ωB97M-V//r2SCAN+rVV10 run on amorphous HfO2 with 6.7×10¹⁴ OH/cm², reaction GaCl3 → GaCl2* + Cl*, 1.19 nm² cell (remark: not checked against measurements; one patch of a glass that a learned potential made; other bonds change too) finished: ΔE_rxn (separated reactants → adsorbed products) = -2.07 eV